Simulation summary

Crystal, Space group, Case, expt., Theory, Remark, Result
SnInHf4, P4/mcc, -, -, optB88-vdW, -, density of states within about 0.4 eV of the Fermi level 0.762 states/eV per atom
In2BaTe4, P4/nbm, "neutral In vacancy (site 1 of 2), 28-atom cell, from the pure elements", -, DFT (r2SCAN), -, formation energy 3.27 eV
MnAgSe2, R3m, -, -, hybrid DFT (HSE06), not the ground state, density of states within about 0.2 eV of the Fermi level 0.284 states/eV per atom; spin polarisation near the Fermi level 99.98 %; largest spin moment on one atom 4.171 μB
Mg2TiO4, Pbam, -, -, hybrid DFT (HSE06), -, calculated widest gap near the Fermi level 4.228 eV; calculated gap between filled and empty levels 4.228 eV
SiGe4C3, I-42m, -, -, PET-OMAD-S+D3(BJ) (machine-learned potential), -, elastic Debye temperature 608.9 K
Zn2SiO4-V, Imma, "S substituting for O (site 1 of 4), 1 in 16", "undoped Zn2SiO4 (willemite, R-3): band gap = 5.4 eV", r2SCAN50, -, calculated widest gap near the Fermi level 6.727 eV; calculated gap between filled and empty levels 6.727 eV
Ag2RhF8(100) surface, C2/m, 4.8 Å film, -, hybrid DFT (HSE06), -, density of states within about 0.2 eV of the Fermi level 0.153 states/eV per atom; spin polarisation near the Fermi level -100 %; largest spin moment on one atom 1.141 μB
AgAuLaGe2, I-4m2, -, -, PBEsol+D3(BJ), doubtful: it includes the strain energy of another functional's geometry, formation energy -0.61 eV per atom